Calculations on wurtzite InBi with r²SCAN+rVV10 yield an electrons per atom (filled shells, In 5s) of 1.2, a band centre from the Fermi level (filled shells, In 5s) of -5.64 eV, an electrons per atom (filled shells, In 5p) of 1.8, an electrons per atom (filled shells, Bi 6s) of 1.6, a band centre from the Fermi level (filled shells, Bi 6s) of -11.03 eV and an electrons per atom (filled shells, Bi 6p) of 3.4.
Calculations on CaRu2AsP [I4mm] with r2SCAN yield a field gradient Vzz (P) of 4.60 ×10²¹ V/m² and a field gradient's asymmetry (P) of 0.00.